Calculated properties

GaAl$_{4}$P$_{4}$As (space group I$\bar{4}$, tetragonal)
functional: PBEsol
directional harmonic mean hole mass ⟨1/m$_{h}$*⟩⁻¹: 0.297 m_e
VRH shear modulus G: 45.63 GPa
VRH Young's modulus: 115.8 GPa
elastic modulus C$_{11}$: 134.8 GPa
elastic modulus C$_{12}$: 52.52 GPa

VSe (space group P6$_{3}$/mmc, hexagonal)
functional: r2SCAN
remark: not the ground state
unit cell dimension a: 3.789 Å
length of lattice vector c: 6.199 Å
crystallographic density D$_{x}$: 5.599 g cm⁻³
average nearest-neighbor distance: 2.681 Å
shortest Se–neighbor distance in the first coordination shell: 2.681 Å
maximum distance from Se to its first-shell neighbors: 2.681 Å
expt.: a = 3.59, c = 5.99 Å (NiAs type (B8))